{"formula": "bare HfN(100) slab", "case": "recoil ejection of Hf from the surface, kick along the outward normal to the Hf atom, which has 5 Hf-N bonds to the surface and lies 0.14 Å below the highest atom, 0.82 nm² cell at 0 K, one trajectory after a recoil of 10.5 eV", "xc": "r²SCAN molecular dynamics", "mag. moment on the Hf (atomic spheres, 178.86 fs) [μB]": 1.34, "mag. moment on the Hf (atomic spheres, 226.57 fs) [μB]": 1.41}